Simulation summary

the gas-phase dissociation Al(SH)⁻ → Al⁻ + SH by ωB97M-V//ωB97X-D3(BJ) (remark: not checked against measurements; more diffuse functions might bind the anion more) -> fragmentation energy at 0 K 3.82 eV
fluorinated α-Al2O3(0001), with 15.3 F per nm², ligand transfer F* + BBr3 → Br* + BFBr2, which hands Br to a top Al atom (originally bonded to 3 O and 3 F), 1.37 nm² cell by RPBE//r2SCAN+rVV10 (remark: not checked against measurements; a surface atom is also pulled from its site; the product has a lower form) -> reaction energy from the separated reactants to the separated products 1.36 eV, desorption energy (E_des) of the gas-phase product -0.30 eV